Simulation summary

TaNb$_{5}$O$_{8}$(PO$_{4}$)$_{4}$F$_{2}$ (P2$_{1}$/c) was studied in r2SCAN+rVV10, where its formation energy per atom equals -2.8 eV atom⁻¹.

ordered WSe$_{0.5}$S$_{1.5}$ (P6$_{3}$/mmc) was studied in r2SCAN+rVV10, where its formation energy per atom equals -0.8 eV atom⁻¹.

Within DFT-r2SCAN, TaNbSi (Pnma) is found to have a formation energy per atom of -0.6 eV atom⁻¹.

CoScO$_{3}$ perovskite was studied in DFT-r2SCAN, where its formation energy per atom equals -2.6 eV atom⁻¹.